Formula & Symmetry & Functional & Mean density of states in a window of roughly ±0.4 eV centred on EF [states/eV per atom] & Isotropic shear modulus μ (Hill approximation) [GPa] & Young's modulus (Voigt–Reuss–Hill average) [GPa] & Elastic tensor component C11 [GPa] & Elastic tensor component C12 [GPa] & Elastic tensor component C13 [GPa] \\
\hline
Ca2Mg3Ir & P63/mmc & GGA-PBEsol & 0.593 & 23.45 & 60.96 & 71.51 & 35.63 & 36.79 \\